optB88-vdW//r2SCAN+rVV10 predicts that an inhibitor layer of isopropanol (bound by iPrOH → C3H7O* + ½ H2) on pristine (100) surface of TiN (1.78 nm² of surface per supercell) (remark: r2SCAN+rVV10 missed its lab check on layers' densities and losses; its electronic state is in doubt) has a full-layer coverage, until sites run out or further molecules gain over 1.0 eV less than the first of 5.0 molecules per nm².

HSE06-D3(BJ)//r2SCAN+rVV10 predicts that an inhibitor layer of imidazole (bound by imidazole + OH* → C3H3N2* + H2O) on amorphous HfO2 with 6.7 OH per nm² (1.19 nm² cell) (remark: r2SCAN+rVV10 missed its lab check on layers' densities and losses; one patch of a glass that a learned potential made; the full layer is unfavourable at 200 °C and 100 Pa) has a full-layer coverage, until sites run out or further molecules gain over 0.5 eV less than the first of 2.5 molecules per nm².